Formula & System & Method & Remark & Result \\
\hline
α-cristobalite SiO2(101) with 4.9 single silanols per nm² & reaction O-H* + B2H6 → O-B2H5* + H2 (first ligand exchange), 1.63 nm² cell & ωB97M-V//r²SCAN+rVV10 & r2SCAN+rVV10 missed its lab check on barriers; a lower path may exist; other bonds change too & activation barrier (from the adsorbed state) 1.00 eV; transition-state energy (relative to the separated reactants) 0.69 eV; reverse barrier (from the adsorbed products) 0.71 eV; overall barrier (largest rise from any state to a later one, desorption included) 1.00 eV \\
Si(110) surface covered with adsorbed hydrogen & reaction H* + H* → H2(g) (recombinative desorption) at two top atoms that surface each other across a trough (Si-H and Si-H), 1.25 nm² simulation cell & r²SCAN+rVV10 & this method missed its lab check on barriers & activation barrier 2.37 eV; reverse barrier (from the adsorbed products) 0.11 eV \\